Simulation summary

| formula | case | functional | remark | thermodynamic threshold energy at 0 K [eV] |
|---|---|---|---|---|
| the gas-phase dissociative electron attachment e⁻ + WF3 → WF2 + F⁻ | - | CCSD(T)//ωB97X-D3(BJ) | not checked against measurements; a ground state's spin is unsure | 1.87 |
| gas-phase dissociative ionization e⁻ + SiMe(NCO) → Si(NCO) + CH3⁺ + 2 e⁻ | - | r2SCAN-D4//ωB97X-D3(BJ) | not checked against measurements | 13.02 |
| gas-phase dissociative electron attachment e⁻ + MnMe → Mn + CH3⁻ | - | r2SCAN-D4//ωB97X-D3(BJ) | not checked against measurements; a ground state's spin is unsure | 1.79 |
| gas-phase dissociative electron attachment e⁻ + MoMe(CO)3 → Mo(CO)3⁻ + CH3 | - | r2SCAN-D4//ωB97X-D3(BJ) | not checked against measurements | 0.27 |
| CHClBr⁺ formation from gas-phase CH2ClBr (e⁻ + CH2ClBr → CHClBr⁺ + H + 2e⁻) | - | r2SCAN-D4//ωB97X-D3(BJ) | - | 12.07 |
| gas-phase ion-pair formation e⁻ + CuCp(OH2) → Cu(OH2)⁺ + Cp⁻ + e⁻ | - | r2SCAN-D4//ωB97X-D3(BJ) | not checked against measurements | 7.82 |
| electron attachment to an isolated HfCl3(O2CH) molecule with dissociation into neutral HfCl3 and the O2CH⁻ anion | - | PBE0-D3(BJ)//ωB97X-D3(BJ) | not checked against measurements | 2.08 |
| reaction CuCl(NH3)(g) + e⁻ → CuCl⁻(g) + NH3⁺(g) + e⁻ | - | r2SCAN-D4//ωB97X-D3(BJ) | not checked against measurements | 10.34 |
| the gas-phase dissociative electron attachment e⁻ + IrF3(OH) → IrF3⁻ + OH | - | B2GP-PLYP-D3(BJ)//ωB97X-D3(BJ) | not checked against measurements; a ground state's spin is unsure | 0.30 |
| gas-phase ion-pair formation e⁻ + SiEt(OMe)2 → SiEt(OMe)⁺ + OCH3⁻ + e⁻ | - | r2SCAN-D4//ωB97X-D3(BJ) | not checked against measurements | 9.51 |
| gas-phase dissociative electron attachment e⁻ + n-C3F7OCH3 → CF3CF2CF2OCH2⁻ + H | parent molecule: heptafluoropropyl methyl ether | ωB97M-V//ωB97X-D3(BJ) | not checked against measurements | 3.15 |
| dissociative electron attachment to gas-phase WHF yielding F⁻ and WH | - | PBE0-D3(BJ)//ωB97X-D3(BJ) | not checked against measurements | 2.27 |
| e + SeO2(OH)2 → OH + SeO2(OH)+ + 2e (dissociative ionization, gas phase) | - | r2SCAN-D4//ωB97X-D3(BJ) | not checked against measurements | 12.94 |
| reaction InCl3(PH3)(g) + e⁻ → InCl3⁻(g) + PH3⁺(g) + e⁻ | - | B2GP-PLYP-D3(BJ)//ωB97X-D3(BJ) | not checked against measurements | 8.04 |
| gas-phase dissociative electron attachment e⁻ + TiCpCl3 → TiCl3 + Cp⁻ | - | ωB97M-V//ωB97X-D3(BJ) | not checked against measurements | 1.17 |
| gas-phase dissociative electron attachment e⁻ + EtPO3H2 → CH3CH2PO2OH + H⁻ | parent molecule: ethylphosphonic acid | r2SCAN-D4//ωB97X-D3(BJ) | not checked against measurements | 3.75 |
| gas-phase ion-pair formation e⁻ + SiMe3(nBu) → SiMe2(nBu)⁺ + CH3⁻ + e⁻ | - | r2SCAN-D4//ωB97X-D3(BJ) | not checked against measurements | 9.57 |
| the gas-phase ion-pair formation e⁻ + SiCl2(NH3) → SiCl(NH3)⁺ + Cl⁻ + e⁻ | - | r2SCAN-D4//ωB97X-D3(BJ) | not checked against measurements | 7.15 |
| gas-phase dissociative ionization e⁻ + Te(OH)(OiPr) → Te(OiPr)⁺ + OH + 2 e⁻ | - | ωB97M-V//ωB97X-D3(BJ) | not checked against measurements | 10.89 |
| gas-phase dissociative ionization e⁻ + GeMe(vinyl) → GeMe⁺ + C2H3 + 2 e⁻ | - | B2GP-PLYP-D3(BJ)//ωB97X-D3(BJ) | not checked against measurements | 10.18 |
| electron-impact fragmentation of C2F3I gas into the cation CF2CI⁺ and the atomic anion F⁻ | parent molecule: trifluoroiodoethylene | CCSD(T)//ωB97X-D3(BJ) | not checked against measurements | 10.33 |
| dissociative electron attachment to gas-phase SeOF3 yielding O⁻ and SeF3 | - | r2SCAN-D4//ωB97X-D3(BJ) | not checked against measurements | 1.42 |
| gas-phase dissociative electron attachment e⁻ + Htriaz → (CH3)2CHNHNNC(CH3)2 + H⁻ | parent molecule: 1,3-diisopropyltriazene | B2GP-PLYP-D3(BJ)//ωB97X-D3(BJ) | not checked against measurements | 2.77 |
| dissociative electron attachment to gas-phase CHF2Cl yielding F⁻ and CHFCl | - | B2GP-PLYP-D3(BJ)//ωB97X-D3(BJ) | not checked against measurements | 1.59 |
| gas-phase dissociative electron attachment e⁻ + AlCl2(NHMe) → AlCl(NHMe)⁻ + Cl | - | B2GP-PLYP-D3(BJ)//ωB97X-D3(BJ) | not checked against measurements | 3.41 |
| Mg(OH)⁺ formation from gas-phase MgH(OH) (e⁻ + MgH(OH) → Mg(OH)⁺ + H + 2e⁻) | - | B2GP-PLYP-D3(BJ)//ωB97X-D3(BJ) | not checked against measurements | 10.32 |
| electron-impact fragmentation of SbFBr2 gas into the cation SbFBr⁺ and the atomic anion Br⁻ | - | ωB97M-V//ωB97X-D3(BJ) | not checked against measurements | 7.90 |
| GeF⁻ + NH2 channel of dissociative attachment to GeF(NH2) in the gas phase | - | CCSD(T)//ωB97X-D3(BJ) | not checked against measurements | 2.93 |
| the gas-phase dissociative electron attachment e⁻ + SnI2 → SnI + I⁻ | - | r2SCAN-D4//ωB97X-D3(BJ) | not checked against measurements | -0.34 |
| gas-phase dissociative ionization e⁻ + Ti(C5Me5)(OMe) → Ti(OMe) + C5Me5⁺ + 2 e⁻ | - | r2SCAN-D4//ωB97X-D3(BJ) | not checked against measurements; a ground state's spin is unsure | 10.79 |
| gas-phase dissociative electron attachment e⁻ + nBuSH → CH2CH2SH⁻ (as loosely held pieces) + C2H5 | parent molecule: 1-butanethiol | PBE0-D3(BJ)//ωB97X-D3(BJ) | not checked against measurements | 1.76 |
| e + RhF(CO)3 → CO + RhF(CO)2+ + 2e (dissociative ionization, gas phase) | - | r2SCAN-D4//ωB97X-D3(BJ) | not checked against measurements | 10.91 |